With LDA, we obtain for few-layer WSe2 (5 layers, stacked AbA CaC AbA CaC AbA) (site order: bottom to top, uppercase = anion) (remark: not checked against measurements; the LDA lacks long-range dispersion) an interlayer binding energy (per interface) of 12.43 meV/Å².
Calculations on parallel bilayer GaSe sliding from the AbbA BccB to the AbbA CaaC configuration (site order: bottom to top, uppercase = anion) with LDA (remark: not checked against measurements; the LDA lacks long-range dispersion) yield an interlayer binding energy of 8.91 meV/Å².
Calculations on a stack of MoS2, MoS2 and WS2 (bottom to top) in AbA BcB CaC stacking (sites lettered from the bottom, anions in capitals, strained to a common lattice) with LDA (remark: not checked against measurements; the LDA lacks long-range dispersion) yield an interlayer binding energy (per interface) of 12.54 meV/Å².
Calculations on bilayer SnSe2 in antiparallel alignment as it slides from the AbC AcB to the AbC BaC configuration (biaxially strained by -4%, stacking written from the bottom layer up, anion sites capitalized) with LDA (remark: not checked against measurements; the LDA lacks long-range dispersion) yield an interlayer binding energy of 12.54 meV/Å².
Calculations on an α-In2Se3 homobilayer (both tetrahedrally coordinated sides at the outer surfaces) switching from AbBcA BaCcB to AbBcA CbAaC by interlayer sliding (biaxially strained by +1%, stacking written from the bottom layer up, anion sites capitalized) with rev-vdW-DF2 (remark: not checked against measurements; sensitive to the choice of valence shells) yield an interlayer binding energy of 17.36 meV/Å² and a peak interlayer shear stress of 372 MPa.
With r2SCAN+rVV10, we obtain for a 5-layer stack of WS2 in AbA BcB CaC AcA CaC stacking (site order: bottom to top, uppercase = anion) (remark: not checked against measurements) an interlayer binding energy (per interface) of 22.53 meV/Å², an electrostatic potential step (vacuum above minus below) of -109.7 mV and an out-of-plane 2D polarization (positive upward) of -0.971 pC/m.
Calculations on an AbA-BcB-AbA-stacked MoSe2/WSe2/MoSe2 heterotrilayer (stacking listed bottom to top, anions in uppercase, layers strained to a common in-plane lattice constant) with LDA (remark: not checked against measurements; the LDA lacks long-range dispersion) yield an interlayer binding energy (per interface) of 12.57 meV/Å².
With optB86b-vdW, we obtain for a stack of α-In2Se3-type In2S3 (fourfold side up), α-In2Se3-type In2S3 (fourfold side down) and α-In2Se3-type In2S3 (fourfold side down) (bottom to top) in AcBbA BaAcB AbBcA stacking (site order: bottom to top, uppercase = anion) (remark: not checked against measurements; rough, as the gap is nearly or fully closed) an interlayer binding energy (per interface) of 19.31 meV/Å², an electrostatic potential step (vacuum above minus below) of -1022.7 mV and an out-of-plane 2D polarization (positive upward) of -9.055 pC/m.